Computed values

* amorphous In-Ga-Zn oxide (In:Ga:Zn = 1:2:1), O atom (neighbours Ga at 1.83 Å (which has 4 O), Ga at 1.90 Å (4 O), Zn at 2.08 Å (4 O); 2.48 Å from the defect) at an O vacancy (charge +2; the missing O was bonded to 1 In, 2 Ga and 1 Zn; nearest metals Ga at 2.4 Å, Zn at 2.5 Å, In at 2.5 Å, Ga at 2.8 Å and Ga at 3.6 Å): r²SCAN (remark: such values missed their lab check; a learned potential made the glass) ¹⁷O quadrupole coupling constant (C_Q) 5.92 MHz, electric-field-gradient (EFG) asymmetry η 0.20
* zinc telluride, chromium interstitial: r²SCAN+rVV10 with HSE06 band edges (remark: a lower state may be missing; the guest may have taken a host atom's site) lowest stable charge state 0.00 e
* SiBrCl3* → SiBrCl2* + Cl* on C49 TiSi2(021) (Si-terminated, a < c < b setting): optB88-vdW//rev-vdW-DF2 (remark: the same calculation in rev-vdW-DF2 missed its lab check) activation barrier relative to the adsorbed reactant 0.62 eV, apparent activation energy relative to the gas-phase reactant 0.13 eV
* exchange reaction RuF5(g) + AlH(CH3)2(g) → RuHF4(g) + Al(CH3)2F(g): PBE0-D3(BJ)//ωB97X-D3(BJ) (remark: not checked against measurements) enthalpy of reaction at 298 K -277.0 kJ mol⁻¹
* antipolar Pbca ZrO2 (001) slab in vacuum (4 cation layers), indices defined for lattice constants 10.1, 5.3, 5.1 Å, nothing adsorbed: one-shot HSE06 on r²SCAN+rVV10 orbitals and geometries (remark: not checked against measurements; it may have no barrier to the lower form; only metastable; the k-mesh can miss a band edge) electron affinity measured from the bulk E_C to the mean of the two surface vacuum levels 2.49 eV
* the gas-phase abstraction Ni(tmeda)Cl2 + SiH3 → Ni(tmeda)Cl + SiH3Cl, tmeda: tetramethylethylenediamine: ωB97M-V//ωB97X-D3(BJ) (remark: this method missed its lab check on transition metals' reaction enthalpies) enthalpy of reaction at 298 K -110.3 kJ mol⁻¹, reaction free energy ΔG at 100 °C and 1 bar -114.5 kJ mol⁻¹, reaction free energy ΔG at 200 °C and 1 bar -115.2 kJ mol⁻¹, reaction free energy ΔG at 300 °C and 1 bar -115.7 kJ mol⁻¹, reaction free energy ΔG at 400 °C and 1 bar -116.1 kJ mol⁻¹
* Al(NEt2)3 adsorbed on bare Cu(111), molecularly adsorbed at 0.67 per nm²: r²SCAN+rVV10 adsorption-induced deformation energy of the surface 0.33 eV, distortion energy of the adsorbate, E_dist,ads 1.70 eV, interaction energy between the deformed adsorbate and the deformed surface -4.15 eV, ΔE_c,nl on adsorption (nonlocal dispersion term) -1.25 eV
* isolated neutral Li–Pb atom pair, lowest-energy state found, separate α and β spatial orbitals: scalar-relativistic r²SCAN expectation value of the total spin-squared operator S² at r = 0.125 Å 0.76, expectation value of the total spin-squared operator S² at r = 0.15 Å 0.76, expectation value of the total spin-squared operator S² at r = 0.2 Å 0.76, expectation value of the total spin-squared operator S² at r = 0.25 Å 0.76, expectation value of the total spin-squared operator S² at r = 0.3 Å 0.76, expectation value of the total spin-squared operator S² at r = 0.35 Å 0.76
* isolated neutral Ne–Cd atom pair, lowest state found, head-on (180° c.m. scattering), c.m. energies: scalar-relativistic MP2 (remark: not checked against measurements) distance of closest approach at 1000 eV 0.4927 Å, distance of closest approach at 3000 eV 0.3233 Å
* BH adsorbed on the Rh(111) surface: rev-vdW-DF2 (remark: this method missed its lab check) formation energy w.r.t. BH3(g) + H2(g) -1.96 eV
* clean germanium (001) surface with a 2×1 reconstruction, reaction AsH3(g) → AsH2* + H* (dissociative adsorption; AsH2 goes to the Ga atom and H to the Ge atom) at the two atoms of one dimer (bare Ge and bare Ga), periodic surface cell, 2.56 nm²: rev-vdW-DF2//r²SCAN+rVV10 (remark: not checked against measurements; the adsorbed state is at another site) energy of adsorption before reaction, with negative values for bound states -0.57 eV
* the aqueous reaction HF + V(O)(OH)2(OV(O)(OH)2) → V(O)F(OH)2 + V(O)(OH)3, undissociated molecules at 1 mol/L in pure water, no explicit solvent: DLPNO-CCSD(T)/CBS//B3LYP-D4 plus ωB97M-V/SMD solvation (remark: checked against only a few measurements; the continuum hydrates HF too weakly; a large T1 diagnostic) Δ_rG(25 °C) -8.3 kJ mol⁻¹